Computed values

When the reaction SiHCl₃* → SiCl₃* + H* on Si-terminated PtSi(011) (axes b < a < c) precovered with 5.1 F per nm² (simulation cell of 1.58 nm² in the surface plane) is calculated with optB88-vdW//rev-vdW-DF2 (remark: the same calculation in rev-vdW-DF2 missed its lab check on clean surfaces' barriers; it binds differently on the clean surface), the coverage-induced shift of the transition-state energy from its clean-surface value, both relative to the gas phase is 0.51 eV.
We ran HSE06 on r2SCAN geometries on an In atom (bonded to 6 O; to 5 O without the defect; 2.47 Å from the defect) at an O vacancy (charge +2; the missing O was bonded to 2 In and 1 Ga; nearest metals In at 1.4 Å, In at 2.5 Å, Zn at 2.9 Å, Ga at 3.0 Å and Zn at 3.3 Å) in amorphous In-Ga-Zn oxide (In:Ga:Zn = 5:1:3) (remark: such values missed their lab check, which had only other elements; a learned potential made the glass; includes a lasting rearrangement of the glass) and found that its indium-115 quadrupolar coupling C_Q is 171 MHz.
We ran r2SCAN+rVV10 on the etch step (*Ge)GeBr3 + HBr(g) → *GeH + GeBr4(g) (HBr breaking the last Ge-Ge back bond; once the site has reacted with 2 Br2) on Ge(100)-2×1 with the dangling bond of every dimer atom saturated by one Br (periodic slab with a lateral area of 1.28 nm²) (remark: this method missed its lab check on barriers; a barrierless path may exist; a higher saddle may lie on the way; includes the strain of a crowded layer; other bonds change too; the saddle covers only a later part of the step) and found that its activation barrier with respect to the path's initial configuration is 0.75 eV and its TS energy relative to isolated reactants is -0.40 eV.
We ran rev-vdW-DF2 on an Al(CH₃)₂ adsorbate on Al-terminated RuAl(100) bearing 16.7 O atoms nm⁻² (simulation cell of 1.07 nm² in the surface plane) (remark: the surface itself rearranges; the layer rearranges into a lower form than its reference; an adsorbed state may be short-lived) and found that its q_ads (Bader) is 0.89 e, its work function shift upon adsorption is 0.09 eV and its highest harmonic wavenumber of the adsorbate is 3009 cm⁻¹.
When a Zn atom (bonded to 4 O; to 5 O without the defect; 2.85 Å from the defect) at an O vacancy (charge +2; the missing O was bonded to 1 Ga and 3 Zn; nearest metals Zn at 1.7 Å, Ga at 2.3 Å, Ga at 2.6 Å, Zn at 2.8 Å and Zn at 2.8 Å) in a-In–Ga–Zn–O with cation ratio In:Ga:Zn = 1:3:6 is calculated with HSE06 on r2SCAN geometries (remark: such values missed their lab check; a learned potential made the glass; includes a lasting rearrangement of the glass; the sign means little, as η is near 1), the ⁶⁷Zn quadrupole coupling constant (C_Q) is -21.7 MHz.
We ran r2SCAN on r2SCAN+rVV10 geometries on one CO molecule in amorphous GeSe2 (remark: not checked against measurements; a learned potential made the glass; in some cells counted from a lower form of the glass) and found that its median over 5 cells of the minimum solution energy (relative to the free gas, negative if bound) is -0.06 eV.
We ran PBEsol on the band of the C-C stretch of CH bonded to two C and Ru (mixed with the bend of CH bonded to two C and Ru; scissor of CH2 bonded to two C; the higher in wavenumber of 2 such; one mode per cell) at the reacting site after the step Ru(chd)(CO)3 → Ru(chd)(CO)2* + CO (chd = 1,3-cyclohexadiene) on hydroxylated (101) face of α-cristobalite SiO₂ with 4.9 OH nm⁻² present as single silanols (lateral cell size 1.6 nm²) (remark: the product may have lower forms) and found that its average length of the bonds undergoing the stretching vibration is 1.420 angstrom.
We ran RPBE//r2SCAN+rVV10 on the reaction Cl* + AlMe2* → AlMe2Cl (ligand's removal by a reducing agent's fragment; following AlMe2Cl → AlMe2* + Cl*; the grafted Al is bonded to four Ta of the surface) on unpassivated Ta(110) surface (1.23 nm² slab cell) (remark: not checked against measurements; the starting surface has a lower form) and found that its E_rxn to fully separated products is 1.76 eV.
We ran HSE06 (partly with r2SCAN force constants) + T-matrix and Boltzmann transport on cobalt at the aluminum position in AlN (charge state +1, 5 unpaired electrons, free-carrier scattering neglected, defect concentration 1 × 10²⁰ cm⁻³) (remark: the same calculation in r2SCAN missed its lab check on dopants that give free carriers; the defect's scattering is probably a little low; leaves out scattering by the defect's spin or reorientation) and found that its mean inverse phonon lifetime at 2 THz from defect-induced force-constant changes alone is 0.082 ns⁻¹, its mean inverse phonon lifetime at 3 THz from defect-induced force-constant changes alone is 0.38 ns⁻¹, its mean inverse phonon lifetime at 4 THz from defect-induced force-constant changes alone is 1.1 ns⁻¹, its mean inverse phonon lifetime at 6 THz from defect-induced force-constant changes alone is 4.8 ns⁻¹, its mean inverse phonon lifetime at 8 THz from defect-induced force-constant changes alone is 23 ns⁻¹ and its mean inverse phonon lifetime at 12 THz from defect-induced force-constant changes alone is 39 ns⁻¹.
When hexagonal SiC (4H, P6₃mc) with 3.0×10²¹ V atoms/cm³ occupying 6.25% of the Si positions (periodic array of neutral dopants, site beside 4 C (quasi-cubic), at the undoped r2SCAN lattice, no spin-orbit coupling) is calculated with LAK on r2SCAN geometries (remark: not checked against measurements), the V contribution to the conduction band minimum is 28 % and the CBM exchange splitting ΔE_ex (minority − majority) is -0.016 eV.
When the reaction of WCl₂F₄ with HCl to form WCl₃F₃ and HF in the gas phase is calculated with ωB97M-V//ωB97X-D3(BJ), the Eckart transmission coefficient for the highest-energy transition state at 100 °C is 1.2, the Eckart transmission coefficient for the highest-energy transition state at 200 °C is 1.1, the Eckart transmission coefficient for the highest-energy transition state at 300 °C is 1.1 and the Eckart transmission coefficient for the highest-energy transition state at 400 °C is 1.
We ran rev-vdW-DF2 on the band of the O-C stretch of CH bonded to two C and O (mixed with the C-C stretch of CH3 bonded to C; one mode per cell) at the reacting site after the step AlMe2(OiPr) → AlMe(OiPr)* + Me* on uncovered (110) face of molybdenum (lateral cell size 1.1 nm²) (remark: the product may have lower forms) and found that its average length of the bonds undergoing the stretching vibration is 1.471 angstrom.
When a neutral As atom on N's site in 2×2 In adatom structure of clean InN(0001) (1.30 nm² slab cell) is calculated with r2SCAN+rVV10 (remark: includes a rearrangement of the surface), the average As–host bond length in the fourth layer is 2.63 angstrom.
When a Mo atom (bonded to 1 Ti at 2.59 Å, 10 Mo at 2.61 to 3.20 Å and 1 Si at 2.88 Å; bonded to the added Ti; in the electrode's outer plane) at Ti on Si's site (2.5 Å into the amorphous SiO2 from the electrode's outer plane) in a stack of amorphous SiO2 between Mo(110) electrodes with 1.8 more O per nm² is calculated with PBEsol ΔSCF on r2SCAN geometries (remark: atoms' shifts narrowly missed their lab check; one small model of the interface; the stack has a lower, rebuilt form; includes a wider rearrangement of the stack), the XPS binding-energy shift of Mo 3d from the same atom's defect-free value is -0.28 eV, the Mo 3d ΔBE, initial-state part (with defect minus without, same atom) is -0.34 eV and the Mo 3d chemical shift due to final-state effects, relative to the same atom in the defect-free system is 0.06 eV.
When gallium at the molybdenum position in orthorhombic Mo₂C [Pbcn, orthorhombic] is calculated with r2SCAN (remark: not checked against measurements), the solution energy of Ga relative to bulk Ga and bulk Mo is 1.74 eV.
We ran r2SCAN+rVV10 with HSE06 band edges on the iron interstitial in α-Bi₂Te₃ (remark: a lower state may be missing; such peaks were too low in GaN; this method missed its lab check on levels) and found that its vertical emission energy for radiative hole capture by the +1 state is 0.47 eV.
We ran DD-PBE0 on O vacancy in amorphous In–Sn–Zn–O with a cation ratio In:Sn:Zn of 1:1:1 (remark: a learned potential made the glass; leaves out levels buried in the valence band; some of its traps are shallow in r2SCAN, and may ionise in a larger cell) and found that its std. dev. over sites of the occupied defect KS level, charge 0 is 0.33 eV.
We ran r2SCAN with semicore states on an In atom (bonded to 6 O at 2.09 to 2.25 Å) (the higher in coupling of 2 such) in amorphous In-Ga oxide (In:Ga = 3:1) (defect-free, quenched sample 6) (remark: such values missed their lab check, which had only other elements; a learned potential made the glass) and found that its indium-115 quadrupolar coupling C_Q is 160 MHz.
When Sc-doped monoclinic HfO₂ (P21/c) with Sc on 6.25% of cation sites and charge-compensating vacancies on 1.56% of O sites (ε_xx = ε_yy = -1% referred to the polar phase's (001) plane, this phase's own lowest-energy orientation, one SQS realization, Hf₃₀Sc₂O₆₃) is calculated with HSE06 on r2SCAN+rVV10 geometries (remark: not checked against measurements), the E_HOMO − E_HOMO(polar Pca2_1 film), anion-aligned is -0.10 eV and the CBM relative to the polar Pca21 film's CBM, anion-aligned is 0.12 eV.
When an O atom (bonded to 2 Ga and 1 Zn at 1.84 to 1.88 Å) in a-GaZnO (Ga:Zn = 1:5) (sample 4, generated by quenching, no defect introduced) is calculated with LAK on r2SCAN geometries (remark: such values missed their lab check; a learned potential made the glass), the ¹⁷O C_Q is 4.49 MHz.
We ran r2SCAN with semicore states on an O atom (bonded to 1 In and 3 Zn at 1.95 to 2.15 Å) in a-In–Ga–Zn–O with cation ratio In:Ga:Zn = 2:1:3 (sample 5, generated by quenching, no defect introduced) (remark: such values missed their lab check; a learned potential made the glass; the sign means little, as η is near 1) and found that its ¹⁷O C_Q is -2.90 MHz.
We ran LAK on r2SCAN geometries on an O vacancy holding one H (charge 0; as H on metal; the missing O was bonded to 3 Ga; nearest metals Ga at 1.9 Å, Ga at 2.1 Å, Ga at 2.3 Å, Ga at 3.1 Å and Ga at 3.1 Å) in Ga₂O₃ in the amorphous phase (remark: not checked against measurements; a learned potential made the glass; this form is never the stable one in HSE06) and found that its standard deviation of the full EPR spectrum due to In, Ga and H hyperfine splittings is 157.6 mT, its square root of the second central moment of the full EPR spectrum due to In, Ga and H hyperfine interactions without the nucleus contributing most is 19.0 mT and its unpaired-spin participation ratio relative to the cell size (about 180 atoms) is 0.027.
We ran r2SCAN on an O atom (bonded to 2 Ga and 1 Zn; 2.98 Å from the defect) (the higher in coupling of 2 such) at an O vacancy holding one H (charge +1; as H on metal; the missing O was bonded to 2 Ga and 1 Zn; nearest metals Ga at 1.9 Å, Ga at 1.9 Å, Zn at 2.3 Å, Zn at 3.6 Å and Zn at 3.7 Å) in amorphous In-Ga-Zn oxide (In:Ga:Zn = 1:4:1) (remark: such values missed their lab check; a learned potential made the glass) and found that its ¹⁷O C_Q is 6.17 MHz and its asymmetry parameter of the nuclear quadrupole interaction is 0.72.
We ran RPBE on the Σ = 5 (310) symmetric tilt boundary about [001] in fcc copper decorated with substitutional ruthenium (40-site bicrystal, 3.6 Å wide at its narrowest, GBs every 12 Å, one Ru atom per 0.20 nm² of GB, strained along the GB normal at 0 K with lateral lattice constants fixed, ε = 0 at the pristine bicrystal length, positive = tensile) and found that its σ_n at ε = 0% is 1.2 GPa, its σ_n at ε = 3% is 5.3 GPa, its σ_n at ε = 6% is 8.6 GPa, its σ_n at ε = 9% is 11.3 GPa, its σ_n at ε = 12% is 13.2 GPa and its σ_n at ε = 13.5% is 14.1 GPa.
When P on Si's site next to a vacancy of O in ZrSiO4 [I41/amd] (charge 0, spin 1/2, about Cs symmetry, nucleus: Zr with 7 O at 2.12 to 2.28 Å, 3.67 Å from the atom with the most spin) is calculated with HSE06 (remark: hardly checked against measurements for such a metal; much of the isotropic part may be the PAW potential's error; the isotropic part is numerically unsure by about 3 MHz; the orbital term is left out, and may be large; the isotropic part lacks core polarization), the isotropic hyperfine parameter a for zirconium-91 is 4.65 MHz.
We ran r2SCAN+rVV10 on one He atom in GeSe glass (at the bottleneck of one simulation cell, centered 2.15 Å from the nearest atom of the unperturbed glass, shortest guest–host contact He···Se 2.60 Å) (remark: not checked against measurements; a learned potential made the glass) and found that its overall permeation barrier along the optimal minimum-energy path (MEP) through the glass, referenced to the isolated gas species is 0.58 eV, its percolation barrier for diffusion through the glass, measured from the deepest site is 0.59 eV and its zero-point contribution to the permeation barrier is 0.05 eV.
We ran r2SCAN ΔSCF on HSE06 geometries on a Si atom (bonded to 4 O at 1.60 to 1.65 Å; 4.8 Å from the defect's centre; 3.0 Å into the amorphous SiO2 from the interface) at interstitial H (charge +1; 4.8 Å into the amorphous SiO2 from the interface) in a stack of SiO₂/Si₀.₇₅Ge₀.₂₅(001) stack with the Si₀.₇₅Ge₀.₂₅ coherently strained to silicon (remark: atoms' shifts narrowly missed their lab check; one small model of the interface; the alloy is an ordered stand-in; the frozen core made Si's shifts 12% too large in test molecules; includes this model's interface dipole) and found that its ΔBE(Si 2p) vs. the interior average of defect-free Si₀.₇₅Ge₀.₂₅ is 4.64 eV.
We ran DD-PBE0 on HSE06 geometries on a calcium–fluorine defect pair (Ca(Hf)–F(O)) in monoclinic HfO₂ [P2₁/c, monoclinic] (0 charge state, spin-1/2, at the O site with 3 Hf neighbors at an average distance of 2.08 Å, near-C1 symmetry) (remark: this charge is never the stable one) and found that its total spin population on the Ca atoms is 0.01 electrons, its total spin population on the F atoms is 0.00 electrons, its total spin population on the Hf atoms is -0.02 electrons and its total spin population on the O atoms is 1.01 electrons.
When the HCOOH adsorbate on Ir(211) precovered with acetylacetonate (acac) at an areal density of 1.6 nm⁻² (1.82 nm² cell, acac: acetylacetonate) is calculated with rev-vdW-DF2 (remark: the layer rearranges into a lower form than its reference; the search may have missed a lower arrangement of the layer), the shortest adsorbate-to-substrate O–Ir bond distance is 2.14 angstrom, the longest oxygen-carbon bond length in the adsorbate is 1.30 angstrom, the adsorbate C–H bond length is 1.10 angstrom and the adsorbate O–H bond length is 1.02 angstrom.
When Be-doped monoclinic ZrO₂ (P21/c) with Be on 3.12% of cation sites and charge-compensating vacancies on 1.56% of O sites (ε_xx = ε_yy = -2% referred to the polar phase's (001) plane, this phase's own lowest-energy orientation, one SQS realization, Zr₃₁BeO₆₃) is calculated with HSE06 on r2SCAN+rVV10 geometries (remark: not checked against measurements), the E_HOMO − E_HOMO(polar Pca2_1 film), anion-aligned is -0.03 eV and the CBM relative to the polar Pca21 film's CBM, anion-aligned is -0.03 eV.
When the reaction HBr(g) → HBr(surface, split or whole) on initially pristine α-MoO₃(010) with HBr adsorbed at 5.4 nm⁻² (lateral cell area of 1.29 nm²) is calculated with r2SCAN+rVV10 (remark: not checked against measurements; a rebuilt layer, which a real surface needn't reach; the slab may be too thin), the mean ΔE_rxn from zero up to this coverage is -0.43 eV and the average reaction energy from 3.1 per nm² to this coverage is -0.44 eV.
We ran HSE06 on r2SCAN geometries on an In atom (bonded to 5 O; to 6 O without the defect; 3.37 Å from the defect) at an O vacancy with one H 3.9 Å away (charge -1; as H on metal; the missing O was bonded to 2 In and 1 Ga; the metals nearest to the vacant site are In at 1.6 Å, In at 2.0 Å, In at 2.9 Å, In at 3.5 Å and Ga at 3.5 Å) in amorphous InGaZnO4 of low density (5.24 g/cm³) (remark: such values missed their lab check, which had only other elements; a learned potential made the glass; metals trap two of the electrons, and in HSE06 such forms are almost never as stable as charge +1) and found that its indium-115 quadrupolar coupling C_Q is 298 MHz.